Computed values

| crystal | case | theory | result |
|---|---|---|---|
| Al(CH3CH(CH2)CH3) adsorbed on Al/Cu-terminated θ-CuAl2(101) | - | rev-vdW-DF2 | shortest interfacial Al–Cu bond, adsorbate Al to surface Cu 2.52 Å; shortest bond from adsorbate Al to surface Al 2.75 Å; internal Al-C bond length of the adsorbate 1.99 Å; C–C bond length in the adsorbate 1.53 Å |
| Al(C2H5)(acac) adsorbed on Al/Cu-terminated η2-CuAl(001) (axes b < c < a) | acac: acetylacetonate | rev-vdW-DF2 | shortest interfacial Al–Cu bond, adsorbate Al to surface Cu 2.40 Å; shortest bond from adsorbate Al to surface Al 2.85 Å; shortest interfacial C–Al bond, adsorbate C to surface Al 2.11 Å; shortest interfacial O–Al bond, adsorbate O to surface Al 1.88 Å; internal Al-C bond length of the adsorbate 1.97 Å; length of the longest C-C bond within the adsorbed species 1.54 Å |